Computed values

When PuBr3-type NdBr3 is calculated with HSE06+D3(BJ), the magnetic moment per atom is 0.75 μB per atom.
When L12 Fe3Ga is calculated with hybrid DFT (HSE06), the magnetic moment per atom is 1.98 μB per atom.
When Pd6CoAl2 (Fmmm) is calculated with DFT (PBEsol) (remark: not the ground state), the magnetic moment per atom is 0.24 μB per atom.
When PuGa (No. 139) is calculated with TM, the magnetic moment per atom is 2.72 μB per atom.